Calculated properties

DFT-PBE run on Ir3CuCo2Al6 [P-3m1], (10-10) surface, 10.9 Å film finished: density of states within about 0.2 eV of the Fermi energy = 0.453 states/eV per atom
DFT-PBE run on Fe2InSb [P21], (100) surface, 5.0 Å film finished: density of states within about 0.2 eV of the Fermi energy = 0.877 states/eV per atom, spin polarization P close to the Fermi level = -61.25 %, maximum spin magnetic moment on a single atom = 2.426 Bohr magnetons
DFT-PBEsol run on Ni2GaAs [Pmc21], (010) surface, 17.4 Å film (remark: doubtful) finished: density of states within about 0.2 eV of the Fermi energy = 0.411 states/eV per atom
DFT-PBEsol run on Na2Au3, (100) film, about 7 Å thick, with Ag for the outermost Au (remark: doubtful) finished: density of states within about 0.2 eV of the Fermi energy = 0.332 states/eV per atom
PBE+D3(BJ) run on zincblende gallium bismuthide finished: density of states within about 0.2 eV of the Fermi energy = 0.116 states/eV per atom
RPBE run on Ag2CuSn [P21/m], (010) surface, 4.6 Å film (remark: doubtful) finished: density of states within about 0.2 eV of the Fermi energy = 0.494 states/eV per atom
DFT-PBEsol run on TiVMnCo [P4mm], (110) surface, 4.1 Å film finished: density of states within about 0.2 eV of the Fermi energy = 1.237 states/eV per atom, spin polarization P close to the Fermi level = -27.64 %, maximum spin magnetic moment on a single atom = 1.304 Bohr magnetons
DFT-PBEsol run on FeNiB2 [Pmn21], (100) surface, 9.2 Å film (remark: doubtful) finished: density of states within about 0.2 eV of the Fermi energy = 0.428 states/eV per atom
DFT-PBEsol run on nickel oxide (NiO), (001) film, about 8 Å thick (remark: not the ground state) finished: density of states within about 0.2 eV of the Fermi energy = 0.718 states/eV per atom, spin polarization P close to the Fermi level = -7.94 %, maximum spin magnetic moment on a single atom = 1.371 Bohr magnetons
DFT-PBE run on B2 cobalt aluminide, (110) surface, 4.0 Å film finished: density of states within about 0.2 eV of the Fermi energy = 1.400 states/eV per atom
DFT-PBE run on TaW [Cmmm], (010) surface, 6.9 Å film finished: density of states within about 0.2 eV of the Fermi energy = 0.915 states/eV per atom
PBE+D3(BJ) run on Cu2Sb2Se5 [P-3m1] finished: density of states within about 0.2 eV of the Fermi energy = 0.617 states/eV per atom
DFT (LDA) run on TiSnSe4 [P2/m], sheet, 2 layers finished: density of states within about 0.2 eV of the Fermi energy = 0.231 states/eV per atom
DFT-r2SCAN run on MgAlB4 [Immm], (100) surface, 9.1 Å film finished: density of states within about 0.2 eV of the Fermi energy = 0.162 states/eV per atom
DFT-r2SCAN run on titanium (Ti) [Fm-3m], (110) surface, 11.5 Å film finished: density of states within about 0.2 eV of the Fermi energy = 1.353 states/eV per atom
DFT-r2SCAN run on B2 nickel monoaluminide, (110) surface, 6.1 Å film finished: density of states within about 0.2 eV of the Fermi energy = 0.531 states/eV per atom
DFT-r2SCAN run on NbTiN2 [P3m1], (11-20) surface, 4.8 Å film (remark: doubtful) finished: density of states within about 0.2 eV of the Fermi energy = 0.201 states/eV per atom
r²SCAN+rVV10 run on YRh2Ge2 [I4/mmm] finished: density of states within about 0.2 eV of the Fermi energy = 0.446 states/eV per atom
DFT-PBE run on B2 HfCo [Pm-3m], (110) surface, 8.9 Å film finished: density of states within about 0.2 eV of the Fermi energy = 0.707 states/eV per atom, maximum spin magnetic moment on a single atom = 0.590 Bohr magnetons
DFT-r2SCAN run on cupric oxide (CuO) [P42/mmc], (101) surface, 7.6 Å film finished: density of states within about 0.2 eV of the Fermi energy = 0.676 states/eV per atom
DFT-PBEsol run on PbGe [F-43m] finished: density of states within about 0.2 eV of the Fermi energy = 0.192 states/eV per atom, Fermi-surface average of v_F = 7.929 10⁵ m/s
rev-vdW-DF2 run on HfZrC2 [P4/mmm], (110) surface, 6.9 Å film finished: density of states within about 0.2 eV of the Fermi energy = 0.191 states/eV per atom
DFT-PBE run on Ru2CuAl [Pmn21], (100) surface, 6.5 Å film finished: density of states within about 0.2 eV of the Fermi energy = 0.841 states/eV per atom
r²SCAN+D3(BJ)-ATM run on TaWS4 [Cm], sheet, 2 layers finished: density of states within about 0.2 eV of the Fermi energy = 0.350 states/eV per atom